{"formula": "orthorhombic TiVCr2N4", "sg": "Pmmm, #47", "xc": "DFT (r2SCAN)", "total magnetic moment per atom [μ_B/atom]": 0.9}
{"formula": "La3Y2LuO9", "sg": "P3m1", "xc": "HSE06+BSE", "BSE refractive index at 589 nm": 2.151}